| crystal | symmetry | system | theory | zero-phonon transition energy for electron capture by the q = -1 defect [eV] | relaxation energy E_rel (electron capture, initial charge -1) [eV] | average phonon energy ⟨ħω⟩ for electron trapping at a defect of charge -1 [meV] | lower bound on the electron–phonon coupling strength (Huang–Rhys S) for electron capture at defect charge -1 | classical barrier height Eb for radiationless electron capture at defect charge -1 [eV] | vertical emission energy for radiative electron capture by the -1 state [eV] |
|---|---|---|---|---|---|---|---|---|---|
| CaSc2O4 | Fd-3m | Ca vacancy | r²SCAN with HSE06 band edges | 3.93 | 1.21 | 60 | 20.3 | 1.52 | 2.72 |